DFT results

Q: What does r2SCAN meta-GGA give for Al2Ge2Y (space group No. 164) (r²SCAN geometry)?
A: The ballistic-limit conductance per cross-sectional area, current crossing the (0001) plane is 0.145 ×10¹⁵ S/m², the ballistic-limit conductance per cross-sectional area, current crossing the (10-10) plane is 0.506 ×10¹⁵ S/m², the ballistic-limit conductance per cross-sectional area, current crossing the (11-20) plane is 0.513 ×10¹⁵ S/m² and the ballistic-limit conductance per cross-sectional area, current crossing the (10-11) plane is 0.453 ×10¹⁵ S/m².